Computed values

GdRhAl in Pnma / PBE+U / magnetic moment per atom: 2.41 μB/atom
KTiOSe in Pmm2, under biaxial strain of +1.5% in the (100) plane / PBEsol / magnetic moment per atom: 0.25 μB/atom
HgNiCl4, nanosheet / PBEsol / magnetic moment per atom: 0.33 μB/atom
CdMnSe2 in Cm, +1.5% uniaxial strain along [001] / PBE0 / magnetic moment per atom: 0.00 μB/atom
TiTe in Fm-3m / PBE (remark: not the ground state) / magnetic moment per atom: 0.66 μB/atom
Re2O4Cl5 in P1, +1.5% biaxial strain in the (001) plane, other dimensions held / r²SCAN / magnetic moment per atom: 0.09 μB/atom
sodium manganese dioxide in P-1 / PBEsol+U / magnetic moment per atom: 0.00 μB/atom
CoFe in R-3m, CuPt-type before relaxation / PBEsol / magnetic moment per atom: 2.06 μB/atom; vs expt.: CoFe (CsCl type (B2), Pm-3m): saturation moment per atom 2.35 μB (atomically ordered)
FePt2Cu in Pmmm, uniaxial strain ε = +1% along [010] / PBEsol / magnetic moment per atom: 0.00 μB/atom
ScAgMnO4 in Pmc21 / r²SCAN / magnetic moment per atom: 0.43 μB/atom
lithium iron arsenide in P4/nmm, uniaxial strain ε = +1.5% along [001] / rev-vdW-DF2 / magnetic moment per atom: 0.10 μB/atom
Cr2SbTe in P-6m2, under biaxial strain of +2.4% in the (0001) plane, other dimensions fixed / AM05 / magnetic moment per atom: 1.53 μB/atom